According to harmonic transition-state theory on optB88-vdW//rev-vdW-DF2, the reaction HCHO* → CH2* + O* on Mo(110) precovered with 10.7 O per nm² (1.12 nm² cell) (remark: the same calculation in rev-vdW-DF2 missed its lab check on clean surfaces' barriers; the layer has a lower arrangement that the search missed; any barrier to entering the layer is left out) has a decadic logarithm of the reactive sticking coefficient at 300 °C in the absence of blocking by the layer of 0.0.

At the harmonic transition-state theory on rev-vdW-DF2 level, the surface reaction CH3OH* → CH2OH* + H* over Ru(10-15) in the presence of 1.8 adsorbed acac groups per nm² (1.69 nm² cell, acac: acetylacetonate) (remark: this method missed its lab check on clean surfaces' barriers; any barrier to entering the layer is left out) shows a decadic logarithm of the reactive sticking coefficient at 300 °C in the absence of blocking by the layer of 0.0.

According to harmonic transition-state theory on RPBE//rev-vdW-DF2, the reaction Rh(CH2CHCH2)3* → Rh(CH2CHCH2)2(CH2CHCH)* + H* on Rh(211) precovered with 7.9 NH per nm² (1.78 nm² cell) (remark: the layer rearranges into a higher form than its reference, and a lower one may exist; the barrier may be too low, as DFT didn't follow the whole path; may be too fast, as any rise to the separated fragments isn't counted) has a decadic logarithm of the reactive sticking coefficient at 300 °C in the absence of blocking by the layer of -26.6.

At the harmonic transition-state theory on optB88-vdW//rev-vdW-DF2 level, the reaction Ir(MeCp)(cod)* → Ir(MeCp)* + cod* on Ir(211) precovered with 7.7 O per nm² (1.82 nm² cell, cod: 1,5-cyclooctadiene) (remark: the same calculation in rev-vdW-DF2 missed its lab check on clean surfaces' barriers; DFT didn't follow the whole path; may be too fast, as any rise to the separated fragments isn't counted) shows a decadic logarithm of the reactive sticking coefficient at 300 °C in the absence of blocking by the layer of 0.0.